{"formula": "WMoO6", "sg": "P4cc, tetragonal", "xc": "DFT (PBEsol)", "remark": "doubtful", "mean electronic relative permittivity": 8.553, "long-wavelength refractive index (mean over directions)": 2.925}
{"formula": "cubic perovskite SrNbO3", "sg": "Pm-3m", "case": "-1.5% biaxial strain in the (110) plane", "xc": "DFT (PBEsol)", "density of states within about 0.2 eV of the Fermi level [states/eV per atom]": 0.229, "energy relative to the unstrained cell [meV/atom]": 5.944, "mean in-plane stress, positive in tension [GPa]": -4.888}
{"formula": "Mo2SSe2Te", "sg": "P3m1, trigonal", "case": "(0001) in-plane biaxial strain of +0.5%", "xc": "HSE06@PBE", "calculated smallest direct gap [eV]": 1.942}
{"formula": "InSb3Se3Te3", "case": "2D form, at the lattice parameters of BiSb3Se3Te3", "xc": "DFT (PBEsol)", "mean distance to the nearest neighbour [Å]": 2.836, "height between the outermost atoms [Å]": 7.156, "mean distance from the In site to its 6 nearest neighbours [Å]": 2.935}
{"formula": "alpha-B", "sg": "R-3m", "case": "-3% uniaxial strain along [1-100]", "expt.": "B (amorphous): smallest direct gap 2.08 eV (298 K, onset of direct absorption, tentative assignment, 0.37 um film, optical absorption)", "xc": "PBE0@PBE", "calculated smallest direct gap [eV]": 2.792}
{"formula": "Mg2InGaO5", "sg": "P63/mmc, hexagonal", "xc": "SevenNet-l3i5 (machine-learned potential)", "volume [Å³ per atom]": 12}
{"formula": "hafnium zirconate", "sg": "I41/a, tetragonal", "xc": "DFT (PBE)", "calculated band gap [eV]": 4.3}
{"formula": "TiTaNbCo9", "sg": "Amm2, orthorhombic", "case": "uniaxial strain ∥ [100]: +2%", "xc": "TPSS", "remark": "doubtful", "density of states within about 0.4 eV of the Fermi level [states/eV per atom]": 0.953, "spin polarisation near the Fermi level [%]": -54.94, "largest spin moment on one atom [μB]": 0.945}